Calculated properties

formula; space group; functional; 3d-projected electron count per Sc site in the occupied bands; mean energy of the filled scandium 3d states measured from the Fermi level [eV]; 2p-projected electron count per O site in the occupied bands; mean energy of the filled oxygen 2p states measured from the Fermi level [eV]; 5s-projected electron count per Te site in the occupied bands; mean energy of the filled tellurium 5s states measured from the Fermi level [eV]
O2Sc2Te; P6_3/mmc, hexagonal; r2SCAN meta-GGA; 1.4; -5.13; 5.0; -5.79; 1.7; -11.99